Computed values

orthorhombic ZrNiH3(010) slab (Cmcm, No. 63) by r2SCAN (remark: on (010), nearest to Ni and Zr) -> r2SCAN activation energy for H2 dissociation from the gas phase 0.59 eV, DFT-r2SCAN reaction barrier for H2 dissociation from the adsorbed molecular precursor 0.87 eV, transition-state energy ETS for dissociative adsorption of H2 (r²SCAN) 0.59 eV